Computed values

DFT-HSE06 gives Ta_W with an adjacent S vacancy in freestanding single-layer 2H-WS$_{2}$ (remark: not checked against measurements) a formation energy when neutral (from bcc Ta, bcc W and α-S) of 2.46 eV.